| crystal | space group | case | theory | remark | result | observed |
|---|---|---|---|---|---|---|
| (11-20) Al3 As1 Ga1 N3 surface | P3m1 | film 4.9 angstroms in thickness | DFT-PBEsol | - | valence band maximum below the vacuum level 4.8 eV | - |
| As4 Ga3 In5 P4 | Cm | - | DFT-HSE06 | - | hole effective mass (harmonic mean over directions) 0.183 mₑ; E_mix (ref. In2PAs and Ga2PAs, both Pmc21) 25.44 meV per atom | - |
| Cd1 In3 P3 Se3 Zn2 | Cm | - | DFT-HSE06 | - | formation energy per atom -0.6 eV per atom | - |
| orthorhombic SiSe2 | Ibam | Mo substituting for Si, 1 in 12 | r2SCANh | doubtful | calculated largest gap near EF 1.215 eV | undoped SiSe2 (phase not stated): band gap = 2.4 eV |
| (110) Ba2 Na1 O6 Ru1 surface | Fm-3m | film 11.6 angstroms in thickness | r2SCAN+rVV10 | - | mean density of states in a window of roughly ±0.2 eV centred on EF 0.391 states/eV per atom; spin polarization near the Fermi level 99.36 %; maximum spin magnetic moment on a single atom 0.696 μ_B | - |
| wurtz-stannite Ag2CdGeS4 | - | W_Ag, on 1 of 8 sublattice sites | r2SCAN+rVV10 | - | total spin magnetic moment of the cell 1 μ_B; maximum spin magnetic moment on a single atom 0.555 μ_B | - |
| Ga2 Ge1 Mg1 N4 | I-42m | - | r2SCAN+SOC | - | electron effective mass m* 0.21 mₑ | - |
| (100) Ag1 F1 Sr1 Te1 surface | P4/nmm | film 6.4 angstroms in thickness | PET-MAD-S 1.6+D3(BJ) (machine-learned potential) | - | E_surf 0.8 J m⁻² | - |
| (100) Co2 Pt1 Rh1 surface | I-4m2 | film 3.7 angstroms in thickness | DFT-PBEsol | - | E_surf 2.5 J m⁻² | - |
| Al1 Na1 Se2 | C2/m | Na_Al[0], periodic cell with 48 atoms | DFT-HSE06 | - | calculated largest gap near EF 2.755 eV; calculated HOMO-LUMO gap 2.755 eV | - |
| Cd1 Hg1 P4 Si1 Sn1 | Ama2 | - | DFT-HSE06 | doubtful: it includes the strain energy of another functional's geometry | E_mix (ref. Hg2SnSiP4 and Cd2SnSiP4, both Ama2) -0.561 meV per atom | - |
| (110) Cu1 Fe2 Zr3 surface | P4/mmm | film 8.8 angstroms in thickness | DFT-r2SCAN | - | E_surf 1.9 J m⁻² | - |